{"formula": "Si(100)-(2×1), with one NH2 and one H on each dimer, and every NH2 on the same side of the row", "case": "band of the N-H stretch of weakly hydrogen-bonded NH bonded to two Si (one mode per cell) at the reacting site after the step N-H* + SiMe3(NMe2) → N-SiMe3* + HNMe2, 1.2 nm² cell", "xc": "PBEsol", "remark": "not checked against measurements; the product may have lower forms; rough, from few k-points", "infrared intensity (per cell, summed over both in-plane directions) [km/mol]": 1000}
{"formula": "amorphous SiO2 with 4.1 OH per nm²", "case": "band of the Si-O stretch of OH bonded to Si (mixed with the motion of the slab's own bonds; symmetric Si-O stretch of OH bonded to Si; the lower in wavenumber of 2 such; one mode per cell) at the reacting site after the step O-H* + SiMe3Cl → O-SiMe3* + HCl, 1.5 nm² cell", "xc": "PBEsol", "remark": "not checked against measurements; one small patch, and a learned potential made the glass; the product may have lower forms; rough, from few k-points", "infrared intensity (per cell, summed over both in-plane directions) [km/mol]": 57}
{"formula": "(0001) surface of β-Si3N4 bearing 6.0 NH2 and 6.0 NH per square nanometer", "case": "band of the bend of NH bonded to two Si (the 2nd highest in wavenumber of 4 such; one mode per cell) at the reacting site after the step N-HfCl3* + NH3 → N-HfCl2(NH2)* + HCl (earlier: HfCl4 binds at N-H and loses Cl as HCl), simulation cell of 1.5 nm²", "xc": "PBEsol", "remark": "not checked against measurements; the product may have lower forms", "infrared intensity (per cell, field normal to the surface) [km/mol]": 2.1}